Crystal, Space group, Functional, ε(0)
K₂PF₅, I4mm, DFT (PBEsol), 8.0